DFT results

| crystal | space group | case | theory | result |
|---|---|---|---|---|
| Hf3S4Te2 | P-3m1 | - | rVV10 | density of states within about 0.4 eV of the Fermi level 0.242 states/eV per atom |
| W2Fe3Si | P63/mmc | Hf substituting for W, 25% Hf | r2SCAN meta-GGA | density of states within about 0.4 eV of the Fermi level 0.600 states/eV per atom; spin polarisation near the Fermi level 36.49 %; net spin moment of the cell 13.85 μB; largest spin moment on one atom 2.453 μB |
| Ti3Al7 | P-1 | tin incorporated on the aluminum sublattice (site 3 of 4), 1 in 21 | r2SCAN+SOC | density of states within about 0.4 eV of the Fermi level 0.450 states/eV per atom |
| Ti2Nb3Ge3 | P63/mcm | Hf substituting for Ti, 1 in 8 | HSE06 hybrid DFT | density of states within about 0.4 eV of the Fermi level 0.665 states/eV per atom |
| silver bismuth telluride | R-3m | phosphorus incorporated on the tellurium sublattice, 1 in 14 | N12 | density of states within about 0.4 eV of the Fermi level 0.339 states/eV per atom |
| NbIr | P4/mmm | Y substituting for Nb, 1 in 16 | HSE06 hybrid DFT | density of states within about 0.4 eV of the Fermi level 0.653 states/eV per atom |
| anti-ReO3-type sodium nitride | - | neutral missing nitrogen atom, 32-atom cell | optB88-vdW | density of states within about 0.4 eV of the Fermi level 0.240 states/eV per atom |
| TiW4Si10 | I4/mmm | chromium incorporated on the tungsten sublattice (site 1 of 2), 12.5% Cr | r2SCAN+SOC | density of states within about 0.4 eV of the Fermi level 0.194 states/eV per atom |
| Sc3Ru3BP2 | P-62m | - | DFT-LDA | density of states within about 0.4 eV of the Fermi level 0.276 states/eV per atom |
| Pd2Te3 | R-3m | neutral Pd-on-Te antisite (3-fold site), 35-atom cell | DFT (PBEsol) | density of states within about 0.4 eV of the Fermi level 0.530 states/eV per atom |
| SrAu6Ga2 | C2/m | neutral gold antisite on the strontium site, 36-atom cell | r2SCAN meta-GGA | density of states within about 0.4 eV of the Fermi level 0.324 states/eV per atom |
| Cu7Si | Immm | - | r2SCAN meta-GGA | density of states within about 0.4 eV of the Fermi level 0.266 states/eV per atom |